First-principles data

PBEsol on r²SCAN geometries predicts that substitutional Re on the Ru site in amorphous Ru46W28N26 (mean over sites) (remark: not checked against measurements; a learned potential made the glass; only 2 sites gave a value) has a substitution energy (against bulk Re and bulk Ru) of -0.24 eV.
r²SCAN+rVV10 on rescaled rev-vdW-DF2 geometries predicts that In in place of one Si atom 1.9 Å below the Co/Si-terminated CoSi2(110) surface (remark: the same calculation in rev-vdW-DF2 missed its lab check on pure metals) has a substitution energy (In taken from gaseous InH3 minus 3/2 H2, Si returned to solid Si) of 0.02 eV and a segregation energy (from the like site 3.8 Å deep, negative if this site is favored) of 0.02 eV.
RPBE on r²SCAN geometries gives substitutional Re on the Ru site in amorphous Ru37Ta37N26 (mean over sites) (remark: not checked against measurements; a learned potential made the glass; only 2 sites gave a value) a substitution energy (against bulk Re and bulk Ru) of 0.36 eV.
DFT (r2SCAN) gives substitutional V on the W site in amorphous Ta40W35Si25 (mean over sites) (remark: not checked against measurements; a learned potential made the glass; only 2 sites gave a value) a substitution energy (against bulk V and bulk W) of -0.55 eV.
DFT (r2SCAN) predicts that substitutional Ti on the Zr site in amorphous Cu50Zr50 (mean over sites) (remark: not checked against measurements; a learned potential made the glass; only 1 site gave a value) has a substitution energy (against bulk Ti and bulk Zr) of 0.20 eV.
r²SCAN+rVV10 on rescaled rev-vdW-DF2 geometries predicts that a single Ag dopant replacing a host atom 1.4 Å under the Mo(100) surface (remark: the same calculation in rev-vdW-DF2 missed its lab check on pure metals; run without spin, though it may be magnetic) has a substitution energy (Ag taken from solid Ag, Mo returned to solid Mo) of 1.60 eV and a segregation energy (from the like site 4.6 Å deep, negative if this site is favored) of -0.57 eV.
rev-vdW-DF2 gives W_Si in C54-TiSi2(131) (Si/Ti termination, site depth 4.6 Å) (axes a < b < c) (remark: this method missed its lab check on pure metals) a substitution energy (W taken from solid W, Si returned to solid Si) of 1.99 eV.
r²SCAN+rVV10 on rescaled rev-vdW-DF2 geometries gives Ni in place of one Si atom 3.4 Å below the Si/Ti-terminated TiSi(210) surface (axes b < c < a) (remark: the same calculation in rev-vdW-DF2 missed its lab check on pure metals) a substitution energy (Ni taken from ferromagnetic solid Ni, Si returned to solid Si) of 0.87 eV and a segregation energy (from the like site 5.0 Å deep, negative if this site is favored) of -0.07 eV.
r²SCAN+rVV10 on rescaled rev-vdW-DF2 geometries gives a single Nb_Rh defect on a site 4.5 Å under the stepped (211) surface of Rh (remark: the same calculation in rev-vdW-DF2 missed its lab check on pure metals; the slab may have a lower magnetic state) a substitution energy (Nb taken from solid Nb, Rh returned to solid Rh) of -1.76 eV.
RPBE on r²SCAN geometries gives substitutional Au on the Nb site in amorphous Ni60Nb40 (mean over sites) (remark: not checked against measurements; a learned potential made the glass; only 2 sites gave a value) a substitution energy (against bulk Au and bulk Nb) of 0.13 eV.
rev-vdW-DF2 predicts that substitutional Sn replacing one Si atom at a depth of 4.5 Å beneath the Si-terminated hexagonal MoSi2(10-11) surface (remark: this method missed its lab check on pure metals) has a substitution energy (Sn taken from solid α-Sn, Si returned to solid Si) of 1.98 eV.
r²SCAN+rVV10 on rescaled rev-vdW-DF2 geometries predicts that Si-terminated Mo3Si(110) with one Mo atom 2.4 Å below the surface replaced by Sc (remark: the same calculation in rev-vdW-DF2 missed its lab check on pure metals) has a substitution energy (Sc taken from solid Sc, Mo returned to solid Mo) of 0.33 eV and a segregation energy (from the like site 4.1 Å deep, negative if this site is favored) of 0.32 eV.